Simulation summary

PBE+U run on Cr2Ni3O8 [Cmce] finished: maximum atom-resolved spin moment = 1.750 Bohr magnetons
DFT (LDA) run on MnI2 [C2/m], under uniaxial strain of +0.8% in the [010] direction finished: maximum atom-resolved spin moment = 4.351 Bohr magnetons, hole eff. mass (directional harmonic avg.) = 0.632 m₀, strain energy per atom = 0.312 meV atom⁻¹, σ_uniaxial (tensile > 0) = 0.405 GPa; vs measured: unstrained MnI2 (hexagonal, P-3m1): ordered moment 4.6 μB (for Mn, neutron diffraction)
DFT-r2SCAN run on SrFeVF10 [Pc] finished: maximum atom-resolved spin moment = 3.470 Bohr magnetons
DFT-PBEsol run on Mg3CoF8 [Cmmm] finished: maximum atom-resolved spin moment = 2.684 Bohr magnetons
PBE+U run on CsLaCrO4 [P4/nmm] finished: maximum atom-resolved spin moment = 2.100 Bohr magnetons
DFT-PBEsol run on CdMnSe2 [C2/m], -0.5% biaxial strain in the (010) plane finished: maximum atom-resolved spin moment = 4.131 Bohr magnetons, strain energy per atom = 0.374 meV atom⁻¹, mean in-plane stress σ∥ (positive = tensile) = -0.469 GPa
DFT-HSE06 run on Zr2WVO8 [Cmmm], (001) in-plane biaxial strain of -1% finished: maximum atom-resolved spin moment = 2.375 Bohr magnetons
HSEsol run on VSn2S5Se [P3m1], under uniaxial strain of -1.6% in the [1-100] direction finished: maximum atom-resolved spin moment = 1.452 Bohr magnetons
DFT-r2SCAN run on Ba3RuMn2O9 [Cm] finished: maximum atom-resolved spin moment = 3.550 Bohr magnetons
DFT-PBEsol run on YGdO3 [P3m1], +2% uniaxial strain along [1-100], other dimensions held finished: maximum atom-resolved spin moment = 6.776 Bohr magnetons, strain energy per atom = 3.915 meV atom⁻¹, σ_uniaxial (tensile > 0) = 4.788 GPa
DFT-r2SCAN run on Fe6TeSe5 [R3], P = 2 GPa finished: maximum atom-resolved spin moment = 3.177 Bohr magnetons
DFT-PBE run on Hf9Ru4Fe [P63/mmc] finished: maximum atom-resolved spin moment = 0.000 Bohr magnetons